{"compound": "CrW3", "space_group": "Pm-3n", "method": "DFT (PBE)", "net spin moment [Bohr magnetons per atom]": 0.00}
{"compound": "Ni2SrAs2", "space_group": "I4/mmm", "method": "DFT (r2SCAN)", "compression modulus [GPa]": 66}
{"compound": "Sc2Fe2F13", "space_group": "P-4", "method": "DFT (r2SCAN)", "calculated density [g/cc]": 3.09, "energy relative to competing phases [meV atom⁻¹]": 90, "cohesion energy [eV per atom]": 4.87}
{"compound": "FeWB2", "space_group": "Pnma", "method": "DFT (r2SCAN)", "volume per atom [A^3/atom]": 9.2}